Computed values

tetragonal Sn₃Sr₅ (I4/mcm) by DFT (r2SCAN) => shear modulus G 21 GPa, Young modulus 50 GPa
orthorhombic Co₃SiN₄ (Pmn2₁) by DFT (r2SCAN) => largest atomic magnetic moment 2.15 Bohr magnetons, saturation magnetic polarisation Js 0.00 T, modulus of the electron spin polarization P(EF) 0.00 %
triclinic Cu₂₁IrRh₆Mg₁₄ (P-1), (111) surface by DFT (r2SCAN) => molecular CH₄ adsorption energy (DFT, r2SCAN) -0.12 eV
NiP (Cmcm) by DFT (r2SCAN) => calculated density 5.84 g/cm^3, ΔE vs. competing phases 319 meV per atom, atomisation energy per atom 4.19 eV per atom, density of states at the Fermi level 0.63 per eV per atom
hexagonal AlInBa₂O₅ (P6₃/mmc) by hybrid DFT (HSE06) => formation energy per atom -2.59 eV per atom
CuCo2O3(OH) (P21/m) by DFT (r2SCAN) => bulk modulus K 167 GPa
trigonal AlGa₂Zr (P-3m1), (0001) surface, slab: large by RPBE => ΔE_H (RPBE) 0.30 eV, RPBE adsorption energy of CO -0.99 eV, DFT-RPBE adsorption energy of atomic hydrogen minus that of CO 1.29 eV
monoclinic CoSbAs (P2₁/c), (100) surface by the study of adsorption in HSE06 (starting from r²SCAN+rVV10's structures) => adsorption energy E_ads of H at the HSE06 level -0.20 eV
La5Co12Al54 (P6/mmm), (10-11) surface, no spin by DFT (r2SCAN) => surface energy σ 1.58 J/m^2
Rb2TiO3 (Cmcm) by DD-r²SCANH with spin-orbit coupling => computed energy band gap 7.05 eV
orthorhombic LaBa₃Sb₂ (Immm) by r²SCAN+rVV10 => largest atomic magnetic moment 0.44 Bohr magnetons, saturation magnetic polarisation Js 0.00 T, modulus of the electron spin polarization P(EF) 0.00 %, min(E_non-FM) − EFM -38 meV per magnetic atom
Na2PbS2 (C2/c) by hybrid DFT (HSE06) => computed direct gap Eg^dir 2.84 eV, computed band gap in the presence of spin-orbit coupling 2.29 eV
tetragonal AuNiTi (P4/nmm), (112) surface, without spin polarization by r²SCAN+rVV10 => surface energy σ 2.10 J/m^2
rhombohedral Fe₃MnSi₄ (R3) by DFT (r2SCAN) => calculated density 6.25 g/cm^3, ΔE vs. competing phases 24 meV per atom, atomisation energy per atom 4.77 eV per atom, density of states at the Fermi level 0.53 per eV per atom
monoclinic Pt₉MnK₂Si₅ (C2) by DFT (PBEsol) => mean atomic volume 18.4 Å³ per atom
CsCl-type RuSi (Pm-3m), (100) surface, slab: large by RPBE => ΔE_H (RPBE) 0.04 eV
Cu6Hg3As4S12 (R3) by hybrid DFT (HSE06) => computed energy band gap 1.53 eV
TiW2N4 (P-3m1) by DFT (r2SCAN) (remark: the magnetic order is undecided) => largest atomic magnetic moment 0.36 Bohr magnetons, saturation magnetic polarisation Js 0.08 T, modulus of the electron spin polarization P(EF) 50 %, min(E_non-FM) − EFM 1 meV per magnetic atom
rhombohedral Sr₂N (R-3m) by r²SCAN+rVV10 => barrier height for layer gliding 0.64 meV/Å^2, barrier height for layer gliding (at the higher-barrier gap where there are two) 0.64 meV/Å^2
GdHf16Ta(CN2)9N18 (P3m1) by DFT (r2SCAN) => computed energy band gap 2.73 eV
orthorhombic Ga₅Ru₄Ti (Cmmm) by DFT (r2SCAN) => mean atomic volume 13.9 Å³ per atom
cubic NdN (Fm-3m) by DFT (r2SCAN) (remark: 4f moments left out) => magnetization M 0.00 μ_B/atom [observed: saturation moment per atom 1.55 μB (NaCl type, 0 K)]
cubic Sb₄Si₃O₁₂ (I-43d) by hybrid DFT (HSE06) => computed direct gap Eg^dir 5.44 eV, computed band gap in the presence of spin-orbit coupling 5.35 eV
cubic Pt₂Hf (Fm-3m), (210) surface by DFT (r2SCAN) (remark: perhaps lowered by a distortion) => surface energy σ 1.08 J/m^2